First-principles data

crystal & symmetry & theory & remark & energy of mixing from HfSn2SiO8 and HfGe2SiO8 in the Immm structure [meV/atom] \\
\hline
HfSnGeSiO8 & Imm2 & DFT-LDA & doubtful: it includes the strain energy of another functional's geometry & 6.067 \\